An In atom (bonded to 5 O; to 6 O without the defect; 2.39 Å from the defect) at an O vacancy (charge +2; the missing O was bonded to 3 In; nearest metals In at 2.3 Å, In at 2.4 Å, In at 3.0 Å, Ga at 3.5 Å and In at 3.6 Å) in InGaZnO4 (amorphous, low density, 5.53 g/cm³) was studied in r²SCAN (remark: not checked against measurements; a learned potential made the glass; includes a lasting rearrangement of the glass; without the cell's charged background, about 0.2 eV higher per unit of positive charge; with the core hole its sign may differ), where its initial-state In 1s binding-energy shift (relative to its element's mean in the defect-free film) equals 0.35 eV and its initial-state In 1s binding-energy shift (relative to the same atom without the defect) equals 0.72 eV.